First-principles data

We ran DD-PBE0 on HSE06 geometries on Na incorporated on the In sublattice (NaIn) in c-In2O3 (charge -1, spin 1/2, on the In site with 6 O at a mean 2.18 Å, about C1 symmetry, nucleus: In with 6 O at 2.13 to 2.25 Å, 2.22 Å from the atom with the most spin) (remark: this charge is never the stable one) and found that its e²Qq/h of ¹¹⁵In is 189 MHz and its N↑ − N↓ in the atom's Voronoi cell is -0.007 electrons. When the reaction cyclo[CH(SiI2)CHCHCHCH]* → cyclo[CH(SiI)CHCHCHCH]* + I* on Si-terminated PtSi(011) (axes b < a < c) is calculated with RPBE//rev-vdW-DF2 (remark: not checked against measurements), the Δ_rE for separately adsorbed species is -0.62 eV. We ran r²SCAN ΔSCF on r²SCAN+rVV10 geometries on a surface Zn atom (bonded to 3 O, and to N of the adsorbate; 1.4 Å below the adsorbate-free surface's top heavy atom) beside intact adsorbed Ta(NMe2)5 on clean a-InGaZnO4 slab (coverage 0.86 per nm²) (remark: its lab check passed, but had no case like this; one small patch, and a learned potential made the glass; partly dissociated, with a bond stretched by over 18%; its calibration, in a metal, may not carry over; at best metastable, as a reacted form is lower; a bond of the surface opens) and found that its zinc 2p3/2 ionisation energy referred to the adsorbate-free surface's vacuum level after calibration against a single measured line is 1026.86 eV. We ran CCSD(T)//ωB97M-V on the gas-phase reaction CH2ICHO → CH2CO + HI (remark: the same calculation in ωB97M-V missed its lab check on main-group barriers) and found that its single-step activation enthalpy at 298 K is 218.4 kJ/mol. When a P4mm KNbO3(001) slab between two MoO2-terminated SrMoO3(001) electrodes held at the same potential (17 cation planes thick, ending in KO, cubic perovskite SrMoO3 strained to fit the film, abrupt single-domain model, planes counted from the interface that the polarization points away from) is calculated with r²SCAN+rVV10 (remark: not checked against measurements), the g(E_F) for cation layer 1 is 0.0094 per eV per cation, the g(E_F) for cation layer 2 is 0.12 per eV per cation, the g(E_F) for cation layer 3 is 0.0017 per eV per cation, the g(E_F) for cation layer 4 is 0.022 per eV per cation, the g(E_F) for cation layer 5 is 0.00031 per eV per cation and the g(E_F) for cation layer 6 is 0.010 per eV per cation. When the gas-phase reaction LaCl3(PH3) → LaCl3 + PH3 is calculated with ωB97M-V//PBE0-D3(BJ) (remark: not checked against measurements), the DH_298 (bond dissociation enthalpy) is 62.2 kJ/mol, the Δ_rG (298 K, 1 bar) is 22 kJ/mol, the Δ_rG (500 K, 1 bar) is -7 kJ/mol and the Δ_rG (700 K, 1 bar) is -35 kJ/mol. When an In atom (bonded to 6 O; 3.78 Å from the defect) at interstitial H (charge +1; as a hydroxyl; nearest metals Ga at 2.4 Å, In at 2.6 Å, In at 2.7 Å, In at 2.8 Å and In at 3.1 Å) in amorphous In-Ga-Zn-O (In:Ga:Zn = 2:1:3) is calculated with r2SCAN meta-GGA (remark: not checked against measurements; a learned potential made the glass; without the cell's charged background, about 0.2 eV higher per unit of positive charge; with the core hole its sign may differ), the ΔE_B(In 1s, initial state) with respect to the pristine-film In average is 0.06 eV and the initial-state In 1s core-level binding energy shift relative to the same atom in the defect-free structure is 0.06 eV. We ran LAK on r²SCAN geometries on an O atom (bonded to 2 In, 1 Ga and 1 Zn; 3.26 Å from the defect) at interstitial H (charge +1; as a hydroxyl; nearest metals In at 2.7 Å, Ga at 2.7 Å, In at 2.7 Å, In at 2.8 Å and In at 2.9 Å) in amorphous In-Ga-Zn-O (In:Ga:Zn = 4:1:1) (remark: such values missed their lab check; a learned potential made the glass) and found that its C_Q(¹⁷O) is 1.71 MHz. When N on F's site in rhombohedral YOF (space group R-3m) is calculated with r²SCAN with HSE06 band edges (remark: the host's gap may be too narrow), the (1-/2-) defect level above the top of the valence band is 3.26 eV and the (1-/2-) defect level below the bottom of the conduction band is 3.38 eV. When wurtzite Al0.83Sc0.17N doped with 4.17% In on the cation sites (stress-free, one quasi-random Al38Sc8In2N48 cell) is calculated with r²SCAN+rVV10, the average volume per cation is 22.27 Å3, the c/a is 1.580 and the mean wurtzite u value is 0.3856. When the reaction C3H9OSi* + H2O → C3H10OSi + OH* at a full inhibitor layer of methoxytrimethylsilane (bound by SiMe3(OMe) + H* → SiC3H9* + CH4O; 2.5 per nm²) on a-HfO2 (6.7 OH/nm²) (1.19 nm² cell) is calculated with ωB97M-V//r²SCAN+rVV10 (remark: r2SCAN+rVV10 missed its lab check on layers' densities and losses; one patch of a glass that a learned potential made), the surface reaction barrier starting from the adsorbed state is 1.17 eV, the ΔE‡ relative to the separated reactants is 0.15 eV, the reaction energy before product desorption, relative to the separated reactants is -0.11 eV, the ΔE_rxn (separated reactants → separated products) is 0.55 eV and the gaseous product desorption energy is 0.66 eV. We ran HSE06 ΔSCF on r²SCAN+rVV10 geometries on a C atom (in a molecule with no bond to the surface; bonded to 3 F and C; one of 2 alike) of intact adsorbed hexafluoroacetylacetone (enol) on a-SiO2 (4.1 OH/nm²) (coverage 0.69 per nm²) (remark: not checked against measurements; one small patch, and a learned potential made the glass; the surface is metastable, as it has a lower form) and found that its ΔE_B(C 1s) relative to the free Hhfac molecule's C bonded to 3 F and C (non-H neighbours at 1.34, 1.34, 1.34 and 1.52 Å) is -0.72 eV. When a Si dangling bond (backed by three C) near the interface of SiO2 on 4H-SiC(1-100) (0.4 Å into the 4H-SiC from interface 2, Fermi level at the VBM of 4H-SiC, against H2 molecules) is calculated with HISS (remark: one site in one model; a nearby site is lower; a lower state of another sort isn't counted; not checked against measurements), the defect formation energy with the hydrogen-passivated site as the starting structure, charge 0 is 1.60 eV. When the reaction Si-H* + MgCp2 → Si-Mg(C5H5)* + CpH (ligand exchange on a hydrogen-ended surface) on Si(111) with a monolayer of hydrogen (one H bound to each top Si) (1.15 nm² cell) is calculated with transition-state theory on r²SCAN+rVV10 (remark: not checked against measurements), the log10 k for the surface reaction of the adsorbed reactant (k in s⁻¹, 100 °C) is -6.2, the log10 k for the surface reaction of the adsorbed reactant (k in s⁻¹, 200 °C) is -2.2, the log10 k for the surface reaction of the adsorbed reactant (k in s⁻¹, 300 °C) is 0.5 and the log10 k for the surface reaction of the adsorbed reactant (k in s⁻¹, 400 °C) is 2.4. We ran CCSD(T)//ωB97X-D3(BJ) on gaseous RhI (name: rhodium monoiodide) (remark: not checked against measurements; includes a large, rough spin-orbit shift) and found that its vertical IP is 8.26 eV. We ran harmonic transition-state theory on rev-vdW-DF2 on the splitting of Al(CH3)3* into Al(CH3)2* and CH3* on the aluminum-terminated (001) face of theta-CuAl2 after preadsorption of 21.9 copper atoms per square nanometer (1.46 nm² cell) (remark: this method missed its lab check on clean surfaces' barriers; the layer has a lower arrangement that the search missed; the barrier may be too high, as the path starts above the reactants' lowest state; the surface itself rearranges; counts from the reactant's rearranged layer; the top may be too high, as its layer is in a higher form than the reactant's; the layer is metastable) and found that its log10 of the reactive sticking probability at 300 °C is 0.0. We ran r²SCAN+rVV10 on the reaction HfCp(NMe2)3 → C11H22HfN3* + H* (by C-H scission; HfCp(NMe2)3 = (cyclopentadienyl)tris(dimethylamido)hafnium) at a full inhibitor layer of HCOOH (bound by HCOOH → CHO2* + ½ H2; 6.7 per nm²) on clean (111) surface of copper (1.48 nm² cell) (remark: an unconfirmed saddle; the inhibitors move aside, over an unknown barrier) and found that its reacting C-H distance at the transition state is 1.47 Å, its reacting H-Cu distance at the transition state is 2.58 Å and its reacting C-Cu distance at the transition state is 3.34 Å. We ran ωB97M-V/SMD//B3LYP-D4 with no outer waters on the aqueous conversion of [VO2Cl2]⁻ (tetrahedral, singlet) to [VO2Cl2(H2O)]⁻ (trigonal bipyramidal, singlet) (balanced by liquid water) (remark: not checked against measurements) and found that its change in standard Gibbs free energy at 25 °C is 24.5 kJ/mol. When the elementary step CHCHCH* + * → CHCHC* + H* on tetragonal WSi2(112) with Si termination is calculated with harmonic transition-state theory on r²SCAN+rVV10//rev-vdW-DF2 (remark: the same calculation in rev-vdW-DF2 missed its lab check on barriers), the decadic logarithm of the forward rate coefficient in s⁻¹ at 200 °C is 4.7, the decadic logarithm of the forward rate coefficient in s⁻¹ at 300 °C is 6.2, the decadic logarithm of the forward rate coefficient in s⁻¹ at 400 °C is 7.2 and the log10 of the reverse rate constant in s⁻¹ at 300 °C, per site at unit coverages is 0.8. We ran r²SCAN+rVV10 on Ti-doped orthorhombic Pbcn HfO2 with 6.25% of cation sites doped (clamped to the polar phase's (001) plane at -1% biaxial strain, in its own lowest orientation, one quasi-random Hf30Ti2O64 cell) and found that its average volume per cation is 36.13 Å3 and its average in-plane normal stress, (σ_1 + σ_2)/2, tension positive is 1.8 GPa. We ran DLPNO-CCSD(T)/CBS//B3LYP-D4 plus ωB97M-V/SMD solvation with no outer waters and a literature proton hydration energy on the aqueous equilibrium [Ge(HO2)(OH)3(H2O)] ⇌ [Ge(HO2)(OH)4]⁻ + H⁺ (ligand, in any protonation state: peroxide) (remark: the same calculation in ωB97M-V/SMD missed its lab check; the method's mean absolute error on like measurements is 4.4 log units) and found that its pKa (25 °C) is 5.1. We ran harmonic transition-state theory on r²SCAN+rVV10//rev-vdW-DF2 on *CH3NCH → *CH2NCH + *H on the Al/Ir-terminated IrAl(110) facet (remark: the same calculation in rev-vdW-DF2 missed its lab check on barriers) and found that its decadic logarithm of the forward rate coefficient in s⁻¹ at 200 °C is 1.9, its decadic logarithm of the forward rate coefficient in s⁻¹ at 300 °C is 3.7, its decadic logarithm of the forward rate coefficient in s⁻¹ at 400 °C is 5.0 and its log10 of the reverse rate constant in s⁻¹ at 300 °C, per site at unit coverages is 5.9. We ran ωB97M-V//ωB97X-D3(BJ) on the reaction WO2H⁺(g) → W(O)H(g) + O⁺(g) (remark: not checked against measurements) and found that its dissociation energy (T = 0 K) is 11.92 eV. When gaseous SnH3Ph (name: trihydrido(phenyl)tin) is calculated with ωB97X-D3(BJ), the Sn–H distance (center to ligand) is 1.706 Å, the Sn–C distance (center to ligand) is 2.120 Å, the smallest C–Sn–H bond angle is 108 deg, the widest C–Sn–H angle is 111 deg, the smallest H–Sn–H bond angle is 108 deg and the ∠(H–Sn–H)_max is 110 deg. When the gas-phase reaction AgCl(SMe2) → AgCl + Me2S is calculated with r²SCAN-D4//PBE0-D3(BJ) (remark: not checked against measurements), the DH_298 (bond dissociation enthalpy) is 143.5 kJ/mol. We ran RPBE//r²SCAN+rVV10 on the reaction Ga* + 3 H(Me2amd)(g) → Ga vacancy holding 3 H + Ga(Me2amd)3(g) (Me2amd = N,N'-dimethylacetamidinate) at a top Ga atom (originally bonded to 3 O) on unmodified β-Ga2O3(010) surface (1.37 nm² cell) (remark: r2SCAN+rVV10 missed its lab check on which materials etch; the surface is metastable, as it has a lower form) and found that its energy change of the overall reaction per etched atom is -2.05 eV. We ran ωB97X-D3(BJ) on HfI4 + SiH4 → Hf(SiH3)I3 + HI (silylation, gas phase) and found that its activation entropy ΔS‡ at 298 K and 1 bar for the singlet pathway from isolated reactants is -115.5 J/(mol K) and its ZPVE term in the enthalpy barrier for the singlet channel with respect to infinitely separated reactants is -5.2 kJ/mol. When the gas-phase ion-pair formation e⁻ + ZnMe(OEt) → Zn(OEt)⁻ + CH3⁺ + e⁻ is calculated with CCSD(T)//ωB97X-D3(BJ) (remark: not checked against measurements), the 0 K thermochemical threshold energy is 11.38 eV. We ran HSE06+D3(BJ) on an S vacancy with added 2 F near the interface of amorphous SiO2 on monolayer MoS2 (1.5 Å into the monolayer MoS2 from interface 1) (remark: one site in one model; a nearby site is lower; a lower state of another sort isn't counted; not checked against measurements) and found that its E_B (positive = exothermic binding) from 2 atomic F, same charge 0 on both sides of the reaction is 6.85 eV. When ScSn2 (space group I41/amd, no. 141) (r2SCAN structure) is calculated with r²SCAN + Boltzmann transport with a constant mean free path (remark: this method missed its lab check; so anisotropic that a polycrystal's value can lie far from the mean), the apparent carrier conc. n_Hall at 295 K (from magnitude of avg. R_H) is 3.72 ×10²² cm⁻³ and the Hall mobility μ_H at 295 K per nanometer of mean free path is 1.00 cm2/V·s. When the reaction Al-N + H2O → Al-OH + H-N of one molecule with one Al-N bond in amorphous phase of AlN (at one 2.04 Å bond picked for a low transition state, with the attacked Al bonded to 4 N, and the leaving N to 4 Al at angles of 87°, 114° and 116° to the bond, with the molecule beside it, before it reacts) is calculated with r²SCAN+rVV10 (remark: a learned potential made the glass), the Al–N distance (attacked atom to leaving atom) is 2.05 Å, the Al–O distance (attacked atom to the molecule's O) is 1.93 Å, the distance between the O of the molecule and the transferred H is 1.00 Å and the distance between the leaving-group nitrogen and the transferring hydrogen is 2.65 Å. When Ga on Zn's site next to N on O's site in wurtzite ZnO (space group P63mc) (charge 0, atom: Ga with 1 N at 1.84 Å and 3 O at 1.90 to 1.91 Å, part of the defect) is calculated with PBEsol ΔSCF on r²SCAN geometries (remark: such values missed their lab check, which had only other elements), the Ga 2p core-level binding energy shift relative to substitutional Ga on the Zn site in charge state +1 is -0.99 eV.